Calculated properties

compound; space group; method; energy of formation [eV/atom]
In3AlN4; Pm; SevenNet-0 (machine-learned potential); -0.27